First-principles data

largely disordered Cd3Pd on amorphous HfO2 with 2 O/nm² between them / r²SCAN (remark: a learned potential made the glass; this method failed its lab check) / effective work function (EWF): 4.666 eV
crystalline Hf3TiN4 electrode on HfO2, interfacial oxygen 2 nm⁻² / r²SCAN (remark: a learned potential made the glass; this method failed its lab check) / effective work function (EWF): 3.747 eV
largely disordered Sr3Ni on amorphous Al2O3 / r²SCAN (remark: a learned potential made the glass; this method failed its lab check) / effective work function (EWF): 3.054 eV
Re3Pb on amorphous HfO2 / r²SCAN (remark: a learned potential made the glass; this method failed a lab check: effective work function on HfO₂) / effective work function (EWF): 4.477 eV
crystalline TaWC2 electrode on HfO2, interfacial oxygen 7 nm⁻² / r²SCAN (remark: a learned potential made the glass; this method failed its lab check) / effective work function (EWF): 4.423 eV
Co3Zr electrode on Al2O3 / r²SCAN (remark: a learned potential made the glass; this method failed a lab check: effective work function on HfO₂) / effective work function (EWF): 3.892 eV
crystalline Ag3Ti electrode on Al2O3 / r²SCAN (remark: a learned potential made the glass; this method failed its lab check) / effective work function (EWF): 4.128 eV
Ti3Nb electrode on SiO2 / r²SCAN (remark: a learned potential made the glass) / effective work function (EWF): 3.855 eV / Φm,vac (separated metal slab): 3.575 eV / unrelaxed Wad: 3.583 J m-2
crystalline MoC electrode on HfO2, interfacial oxygen 2 nm⁻² / r²SCAN (remark: a learned potential made the glass; this method failed its lab check) / effective work function (EWF): 4.309 eV
Zr3Ca on amorphous HfO2 / r²SCAN (remark: a learned potential made the glass; this method failed a lab check: effective work function on HfO₂) / effective work function (EWF): 3.280 eV
crystalline NbN electrode on HfSiO4, interfacial oxygen 2 nm⁻² / r²SCAN (remark: a learned potential made the glass; this method failed its lab check) / effective work function (EWF): 4.750 eV
largely disordered Ta3Ca electrode on HfO2, interfacial oxygen 4.5 nm⁻² / r²SCAN (remark: a learned potential made the glass; this method failed its lab check) / effective work function (EWF): 3.489 eV
Ir3Fe electrode on ZrO2 / r²SCAN (remark: a learned potential made the glass; this method failed a lab check: effective work function on HfO₂) / effective work function (EWF): 4.738 eV
crystalline TiAlC2 on amorphous Al2O3 with 7 O/nm² between them / r²SCAN (remark: a learned potential made the glass; this method failed its lab check) / effective work function (EWF): 4.796 eV
Ti3Tc electrode on ZrO2 / r²SCAN (remark: a learned potential made the glass; this method failed a lab check: effective work function on HfO₂) / effective work function (EWF): 3.834 eV
crystalline W3Ag electrode on HfO2, interfacial oxygen 7 nm⁻² / r²SCAN (remark: a learned potential made the glass; this method failed its lab check) / effective work function (EWF): 4.659 eV
crystalline MoTi electrode on HfSiO4, interfacial oxygen 2 nm⁻² / r²SCAN (remark: a learned potential made the glass; this method failed its lab check) / effective work function (EWF): 4.086 eV
Hf3Os on amorphous ZrO2 / r²SCAN (remark: a learned potential made the glass; this method failed a lab check: effective work function on HfO₂) / effective work function (EWF): 3.709 eV
crystalline HfWN2 electrode on Al2O3, interfacial oxygen 4.5 nm⁻² / r²SCAN (remark: a learned potential made the glass; this method failed its lab check) / effective work function (EWF): 4.898 eV
crystalline MoNb electrode on ZrO2 / r²SCAN (remark: a learned potential made the glass; this method failed its lab check) / effective work function (EWF): 3.785 eV
Ti3Hf electrode on HfO2 / r²SCAN (remark: a learned potential made the glass; this method failed a lab check: effective work function on HfO₂) / effective work function (EWF): 3.487 eV
crystalline TaZrC2 electrode on HfO2, interfacial oxygen 2 nm⁻² / r²SCAN (remark: a learned potential made the glass; this method failed its lab check) / effective work function (EWF): 4.959 eV
crystalline Ti3NbC4 on amorphous ZrO2 / r²SCAN (remark: a learned potential made the glass; this method failed its lab check) / effective work function (EWF): 4.285 eV
crystalline Nb3ScN4 electrode on HfO2, interfacial oxygen 7 nm⁻² / r²SCAN (remark: a learned potential made the glass; this method failed its lab check) / effective work function (EWF): 5.214 eV
crystalline Ni3Cu electrode on Al2O3, interfacial oxygen 7 nm⁻² / r²SCAN (remark: a learned potential made the glass; this method failed its lab check) / effective work function (EWF): 6.395 eV
La electrode on SiO2 / r²SCAN (remark: a learned potential made the glass) / effective work function (EWF): 3.219 eV / Φm,vac (separated metal slab): 2.746 eV
CrTi electrode on HfO2 / r²SCAN (remark: a learned potential made the glass; this method failed a lab check: effective work function on HfO₂) / effective work function (EWF): 3.619 eV
crystalline Mo3NbN4 electrode on HfO2, interfacial oxygen 7 nm⁻² / r²SCAN (remark: a learned potential made the glass; this method failed its lab check) / effective work function (EWF): 5.455 eV
HfSi electrode on HfSiO4 / r²SCAN (remark: a learned potential made the glass; this method failed a lab check: effective work function on HfO₂) / effective work function (EWF): 4.002 eV
largely disordered LuMo electrode on Al2O3, interfacial oxygen 2 nm⁻² / r²SCAN (remark: a learned potential made the glass; this method failed its lab check) / effective work function (EWF): 3.388 eV
Nb3Pt electrode on HfO2 / r²SCAN (remark: a learned potential made the glass; this method failed a lab check: effective work function on HfO₂) / effective work function (EWF): 3.809 eV
Co3Si on amorphous HfO2 / r²SCAN (remark: a learned potential made the glass; this method failed a lab check: effective work function on HfO₂) / effective work function (EWF): 4.351 eV